At the DFT (r2SCAN) level, Ir3Ge5Si2 in #139 shows a calculated density of 10.32 g/cm3, a formation energy with respect to competing phases of 111 meV atom⁻¹, a cohesive energy of 5.27 eV atom⁻¹ and a N(EF) of 0.02 per eV per atom.
According to HSE (33% exact exchange) defect and phase energies in mass action, ZnSe–7% ZnS solid solution with 10^16.35 cm⁻³ N doping, grown at 1000 °C (anion share 0.18) (remark: in holes, at the solubility limit) has a common logarithm of the doping limit per cubic centimetre of 16.53.
At the PBEsol level, Si: silicon with 1 As added and 3 Si removed, in charge state −2, structure 599a70 shows an energy referenced to the starting point of -0.28 eV.
At the PBEsol level, In2O3: In2O3 with 1 F and 2 H added, structure 1f0eb1 shows an energy referenced to the starting point of 0.28 eV.